* gas-phase dissociative ionization e⁻ + Ta(NMe2)4 → Ta(NMe2)3 + NMe2⁺ + 2 e⁻: r2SCAN-D4//ωB97X-D3(BJ) (remark: not checked against measurements; a ground state's spin is unsure; the ion is taken intact, though it has a lower isomer) thermochemical reaction threshold ΔE(0 K) 12.06 eV
* Cl at the Ir(111)/bcc Ta(110) coincidence interface, 1 solute per 0.77 nm², 6:5 surface unit cell match, twist angle 19.5°, Ta strain 0.8% and -1.3%: DFT (r2SCAN) (remark: not checked against measurements; an idealized interface, with no sites tried inside the Ta; the conductor would break within itself first) free-surface segregation energy E$_{seg}$ (substitutional site in bulk Ir → Ta fracture surface, negative if bound) -7.98 eV
* amorphous phase of In-Ga-Zn-O with 5:1:3 cation stoichiometry, 40 In atoms, sample 1, generated by quenching, no defect introduced: DFT (r2SCAN) (remark: such values missed their lab check, which had only other elements; a learned potential made the glass) overall mean magnitude of the ¹¹⁵In NMR quadrupolar coupling C_Q 178 MHz, average absolute nuclear quadrupole coupling constant (C_Q) of ¹¹⁵In for the 13 sites with 5-fold oxygen coordination 217 MHz, average absolute nuclear quadrupole coupling constant (C_Q) of ¹¹⁵In for the 27 sites with 6-fold oxygen coordination 159 MHz
* single Sn atom on freestanding 1H-phase MoSe$_{2}$ monolayer with two Se vacancies on opposite faces at nearest sites: RPBE on r2SCAN+rVV10 geometries (remark: the same calculation in r2SCAN+rVV10 missed its lab check) binding energy at the most stable site, relative to the free atom (positive = bound) 2.26 eV, transition-state energy relative to the isolated atom, for passage through the sheet 0.48 eV, most favourable site energy, adatom on the perfect sheet taken as zero -1.67 eV, relative energy of the pass-through transition state (zero: adatom on pristine sheet) 1.06 eV
* vapor-phase conversion of Co(CH$_{2}$CHCH$_{2}$)(CO)$_{2}$ into CoH$_{2}$(CH$_{2}$CHCH$_{2}$)(CO)$_{2}$ via H$_{2}$ oxidative addition: PBE0-D3(BJ)//ωB97X-D3(BJ) (remark: the same calculation in ωB97M-V missed its lab check on activation energies) relative enthalpy ΔH of the singlet TS in step 2 of 2 at 298 K (separated reactants as zero) 27.7 kJ mol⁻¹
* PH3 adsorbed on bare Mo(110), coverage 0.89 per nm², intact: r2SCAN+rVV10 (remark: at best metastable, as a reacted form is lower in r2SCAN+rVV10) shortest adsorbate–surface P–Mo distance 2.86 Å, shortest adsorbate–surface H–Mo distance 2.11 Å, largest Δd(P-H) on adsorption 0.086 Å
* amorphous phase of In-Ga-Zn-O with 1:1:2 cation stoichiometry, Zn atom (bonded to 4 O; 3.63 Å from the defect) at an O vacancy holding two H (charge 0; as two H on metals; the missing O was bonded to 3 In and 1 Zn; nearest metals In at 2.1 Å, Zn at 2.3 Å, In at 2.5 Å, In at 2.6 Å and Zn at 3.4 Å): DFT (r2SCAN) (remark: such values missed their lab check; a learned potential made the glass; includes a lasting rearrangement of the glass) ⁶⁷Zn NMR quadrupolar coupling parameter C_Q -23.5 MHz, quadrupolar asymmetry parameter η$_{Q}$ 0.47
* otherwise clean Si(001)-2×1, reaction CH3* + H* → CH4(g) (recombinative desorption) at the two atoms of one dimer (Si-CH3 and Ge-H), 2.36 nm² cell: transition-state theory on r2SCAN+rVV10 (remark: this method missed its lab check on barriers; a higher saddle may lie on the way; other bonds change too; the surface rearranged as it relaxed) log10 of the rate constant in s⁻¹ at 400 °C -3.5, log10 of the rate constant in s⁻¹ at 600 °C 0.5, log10 of the rate constant in s⁻¹ at 800 °C 2.9, log10 of the rate constant in s⁻¹ at 1000 °C 4.6
* alpha-quartz silicon dioxide [P3$_{2}$21, No. 154], defect pair of an interstitial F atom and an interstitial F atom, charge -1, spin 1/2, about C1 symmetry, nucleus: O with 2 Si at 1.66 to 1.85 Å, with the most spin: hybrid DFT (HSE06) (remark: this charge is never the stable one; HSE06, which gave the structure, may spread the hole too far; the sign means little, as η is near 1) ¹⁷O quadrupolar coupling constant C$_{Q}$ -8.35 MHz, electric field gradient asymmetry parameter 0.92
* (0001) face of beta-Si$_{3}$N$_{4}$ carrying 6.0 OH and 6.0 NH groups per square nanometer, etch step (*N)2(*NH)Si(OH) + H2O(g) → (*N)2Si(OH)2···*NH2 (H2O adding across the Si-N back bond (to *NH), with a neighbouring group of the surface as the proton's relay), 1.50 nm² slab model: HSE06-D3(BJ)//r2SCAN+rVV10 with a ωB97M-V cluster correction (remark: not checked against measurements; the surface is metastable, as it has a lower form) adsorption energy ΔE$_{ads}$ of the unreacted species (more negative = more strongly bound) -0.58 eV, reaction energy from separated reactants to product 0.99 eV
* Pt$_{8}$In$_{2}$As [P4/mmm, No. 123], structure optimized with r2SCAN: LAK product of bulk resistivity and electron mean free path for current along a, with constant mean free path 20.1 ×10⁻¹⁶ Ω m², ρλ along the c axis at constant λ 24.3 ×10⁻¹⁶ Ω m², resistivity × mean free path (constant MFP, based on direction-averaged conductivity) 21.3 ×10⁻¹⁶ Ω m²
* RhSi [Pnma], Si vacancy: r2SCAN + dilute-defect thermodynamics (remark: not checked against measurements) effective E$_{f}$ of the defect in stoichiometric material at low T 2.15 eV
* polar o-phase ZrO$_{2}$ with Ge replacing 12.5% of the cations plane by plane, in adjacent cation planes normal to its a axis, Zr$_{28}$Ge$_{4}$O$_{64}$ periodic cell, no epitaxial constraint, relaxed lattice: r2SCAN+rVV10 volume per cation 33.49 Å3, mean anion polar displacement (fluorite reference) 0.208 Å
* gas-phase reaction ZnEt2(NMe3) → ZnEt2 + NMe3: a collision-limit estimate on r2SCAN-D4//PBE0-D3(BJ) (remark: not checked against measurements; at the collision or kT/h limit) log10(k∞,max/s⁻¹) at 200 °C 13.0
* Σ53 (6-41)[11-2] symmetric tilt grain boundary in rock-salt TiN: DFT (r2SCAN) distance from the center of the largest interstitial hole to the nearest nucleus 2.12 Å
* amorphous phase of In-Ga-Zn-O with 1:3:6 cation stoichiometry, Ga atom (bonded to 4 O at 1.83 to 1.91 Å), sample 1, generated by quenching, no defect introduced: DFT (r2SCAN) (remark: such values missed their lab check; a learned potential made the glass) quadrupole interaction constant C_Q of the ⁷¹Ga nucleus 21.2 MHz, quadrupolar asymmetry parameter η$_{Q}$ 0.57